Calculated properties

LiSn2As2 (space group R-3m) / rev-vdW-DF2 / energy of formation -0.23 eV per atom
Cs3Pd2Pb10 (space group Amm2) / r2SCAN+rVV10 / energy of formation -0.20 eV per atom